| Formula | Functional | Remark | Workfunction [eV] |
|---|---|---|---|
| tungsten (110) surface with a quarter of its top-layer atoms replaced by tin | PBEsol | the added element's arrangement is assumed | 4.51 |